We ran GLLB-SC on C₈GeSi₇ (P3m1, #156) and found that its orientationally averaged effective hole mass (harmonic average) is 0.648 m_0. When a sheet of BN (-1% biaxial strain in its plane) is calculated with Tersoff (force field), the lowest optical phonon frequency at Γ (imaginary shown as negative) is 874.7 1/cm. When cubic PbTiO3 (Pm-3m) is calculated with GW (G₀W₀@PBEsol), the calculated band gap is 3.08 eV. We ran PET-OMat-S (machine-learned potential) on rock-salt niobium(IV) carbide (under an applied pressure of 10 GPa) and found that its enthalpy difference with respect to the zincblende (ZB) structure is -722.7 meV atom⁻¹. When In3AlSb4 (P3m1) is calculated with PET-OMAD-S (machine-learned potential), the bulk modulus B_0 is 43 GPa. We ran PET-OMAD-S (machine-learned potential) on N₆Nb₅ (P6₃/mcm, #193) (uniaxially strained by +3.6% along [11-20]) and found that its strain energy E_s is 15.19 meV atom⁻¹ and its axial stress under uniaxial loading (tensile positive) is 12.44 GPa. We ran rev-vdW-DF2 on GaInO₂ (R3m, #160) and found that its ρ_calc is 5.524 g cm⁻³, its average nearest-neighbor distance ⟨d_NN⟩ is 1.984 Å, its unit-cell edge length a is 3.210 Å, its cell length c is 21.89 Å and its ⟨d⟩ from the In site to its 3 NNs is 2.331 Å. We ran DFT-r2SCAN on BaCo₂LaO₆ (P4/mmm, #123) (FM) and found that its density of states N(E) averaged over approximately E_F ± 0.2 eV is 0.524 states/eV per atom and its spin polarization near E_F is -61.73 %. We ran PBE+D3(BJ) on Ge2CO2 (I-4m2) (+1% biaxial strain in the (001) plane, other dimensions held) and found that its average nearest-neighbor distance ⟨d_NN⟩ is 1.854 Å, its minimum first-shell distance around Ge is 1.830 Å and its longest Ge bond length in the first coordination shell is 1.949 Å. We ran DFT-PBE on Sr2TiRuO6 (I4/m) (-2% biaxial strain in the (110) plane) and found that its cell length c is 7.730 Å, its ρ_calc is 5.855 g cm⁻³, its average nearest-neighbor distance ⟨d_NN⟩ is 2.091 Å, its minimum first-shell distance around O is 1.916 Å, its longest O bond length in the first coordination shell is 2.001 Å and its lattice strain Δd/d_0 of the (110) planes is 1.404 %. When CsLiCoF4 (P4/mmm) (at 1.5 GPa) is calculated with r2SCAN+rVV10, the maximum local spin moment is 2.513 μ_B. When AsIn₃P₂ (I-4m2, #119) is calculated with WC, the V/N is 26.2 A^3/atom. We ran PET-OMat-S (machine-learned potential) on S₃Se₂Zn₅ (R3m, #160) and found that its V/N is 21.5 A^3/atom. When a sheet of TiS2 (on the lattice of TiSe2) is calculated with PET-MAD-S 1.6 (machine-learned potential), the lowest optical phonon frequency at Γ (imaginary shown as negative) is 64.83 1/cm. We ran PBEsol0 on Al₂LuO₆Sc (P2₁/c, #14) and found that its calculated band gap is 5.30 eV. We ran DFT-PBE on Ba₃OSi (Pm-3m, #221) and found that its V/N is 31.5 A^3/atom. We ran MACE-MPA-0 (machine-learned potential) on Na₂Pt (P6₃/mmc, #194) (+1.5% biaxial strain in (10-10), no Poisson relaxation) (remark: without LO-TO splitting) and found that its ω_max(Γ) is 211 1/cm. When CdS₂Sn (P4mm, #99) is calculated with rev-vdW-DF2, the V/N is 24.4 A^3/atom. We ran DFT-r2SCAN on CLi₂S₃ (P6₃/mcm, #193) and found that its heat of formation is -0.64 eV/atom. We ran DFT-PBE on GeO₄Si (P2₁, #4) (with the lattice vectors of SnSiO₄) and found that its average nearest-neighbor distance ⟨d_NN⟩ is 1.674 Å and its ⟨d⟩ from the Ge site to its 4 NNs is 1.763 Å. When AlIn₂P₃ (P3m1, #156) is calculated with DFT-PBE, the V/N is 24.6 A^3/atom. When Bi₄Ga₇MnO₁₈ (P2, #3) is calculated with PBE+U, the V/N is 13.7 A^3/atom. When 6H-zinc(II) sulfide (P6₃mc, #186) (uniaxially strained by -3% along [0001]) is calculated with PET-OMAD-S (machine-learned potential), the strain energy E_s is 6.651 meV atom⁻¹ and the axial stress under uniaxial loading (tensile positive) is -3.650 GPa. When F₄KMgNa (I4mm, #107) is calculated with PBE+rVV10L, the conduction-band effective mass is 0.57 m_0.